| Compound | Symmetry | System | Theory | Result |
|---|---|---|---|---|
| SrSO<sub>4</sub> | I4<sub>1</sub>/a | - | HSE06 | computed band gap 7.93 eV |
| LiCuAl<sub>2</sub>S<sub>4</sub> | I-4 | - | r2SCAN | net moment 0.00 μB/atom |
| Li<sub>3</sub>TaTe<sub>4</sub> | I-42m | - | r²SCAN+rVV10 | volume 31.5 Å³/atom |
| Li<sub>2</sub>Mg<sub>22</sub>N<sub>7</sub>F<sub>25</sub> | Amm2 | - | r²SCAN+rVV10 | bulk modulus 112 GPa |
| PbTcO<sub>3</sub> | I4/mcm | - | r2SCAN | largest atomic moment 1.52 μB; magnetisation 0.00 T; lead of parallel spins over the best other order -315 meV per magnetic atom |
| BiCr8TiSn7As7O48 | C2 | - | r²SCAN+U | density 6.16 g/cm³; energy above competing phases 47 meV/atom |
| Cs<sub>2</sub>TiO<sub>3</sub> | Cmcm | (100)-oriented surface | r²SCAN+rVV10 | surface energy 0.26 J/m2 |
| Ba<sub>3</sub>CaAs<sub>2</sub>F<sub>2</sub> | P2<sub>1</sub> | - | HSE06+D3 | computed band gap 2.17 eV |
| Zn<sub>3</sub>BN<sub>3</sub> | P6<sub>3</sub>/m | - | r2SCAN | energy above competing phases 46 meV/atom |
| CdIn<sub>2</sub>As<sub>2</sub>Te | P3m1 | - | HSE06 | computed band gap 0.41 eV |
| CsTh2Te3 | P-3m1 | - | r2SCAN | mean surface energy of the equilibrium shape 0.35 J/m²; share of the equilibrium shape on its main form of face 82 %; flatness of the equilibrium shape 1.26; elongation of the equilibrium shape 1; sphericity of the equilibrium shape 0.84; formation energy of a 5 nm particle -1.256 eV per atom |
| VMoReN<sub>3</sub> | R-3m | - | r2SCAN | energy of formation -0.65 eV/atom |
| CuZn<sub>7</sub>Co<sub>15</sub>ThS<sub>32</sub> | R3m | - | r2SCAN | net moment 0.00 μB/atom |
| K2SbOF5 | P4nc | - | r²SCAN+rVV10 | net moment 0.00 μB/atom |
| Pt<sub>2</sub>GeSi | P2<sub>1</sub>/m | - | PBEsol | net moment 0.00 μB/atom |
| Zr<sub>2</sub>GeO<sub>2</sub>S | P4/nmm | - | r2SCAN | bulk modulus 161 GPa |